Q: What does HSE06 give for a (010) film of VMo2 (about 11 Å thick ({110} on the underlying cubic axes), with Nb for the outermost V)?
A: The density of states within about 0.2 eV of the Fermi level is 0.557 states/eV per atom.

Q: What does PBEsol give for neutral Zr on the Mg site in monoclinic ZrMgLi2Se4 (P2/m) (cell size N_atoms = 32)?
A: The calculated widest gap near the Fermi level is 0.637 eV and the calculated gap between filled and empty levels is 0.000 eV.

Task: estimate the r2SCAN result for a neutral missing Y atom in orthorhombic Al2YLaO6 (Imm2) (cell size N_atoms = 40).
Answer: mean outward shift of the defect site's first shell of neighbours 0.199 Å and largest shift of a host atom 0.247 Å

Q: What does r2SCAN give for a (1 1 0)-oriented surface of tetragonal Ru4NbTi3 (P4/mmm) (8.7 Å slab)?
A: The work function is 4.57 eV.

Task: estimate the rev-vdW-DF2 result for monoclinic Sb6Se6Te2S (Cm).
Answer: volume 28.2 Å³/atom

Task: estimate the MACE-MPA-0 (machine-learned potential) result for a (0 1 0)-oriented surface of monoclinic AuInAs2 (C2/m) (7.4 Å slab).
Answer: surface energy 0.46 J/m2

Q: What does r²SCAN+D3(BJ) give for substitutional Mg on the Na site in tetragonal ordered Na0.5Li0.5BaH3 (P4/mmm) (substitution level 1/4) (remark: doubtful)?
A: The net spin moment of the cell is 0.244 μB and the largest spin moment on one atom is 0.005 μB.

Q: What does HSE06 give for a neutral missing As atom (site 3 of 6) in rhombohedral ordered Ga0.375Al0.625P0.25As0.75 (R3m) (cell size N_atoms = 48)?
A: The calculated widest gap near the Fermi level is 0.487 eV and the calculated gap between filled and empty levels is 0.000 eV.

Q: What does OFR2 give for L12 TiPd3 (Pm-3m)?
A: The density of states within about 0.4 eV of the Fermi level is 0.792 states/eV per atom.

Q: What does PBEsol give for a (10-10) film of Mg2Eu (about 11 Å thick, with Ca for the outermost Eu)?
A: The density of states within about 0.2 eV of the Fermi level is 1.055 states/eV per atom, the spin polarisation near the Fermi level is 19.80 % and the largest spin moment on one atom is 7.000 μB.

Q: What does r²SCAN+D3(BJ) give for a freestanding sheet of monoclinic ordered Hf0.5Ti0.5S2 (C2/m) (4 ML)?
A: The calculated smallest direct gap is 0.620 eV.

Q: What does PBEsol give for substitutional Re on the Mn site in cubic FeMnSi2 (Fm-3m) (substitution level 1/8)?
A: The substitution energy is 1.09 eV.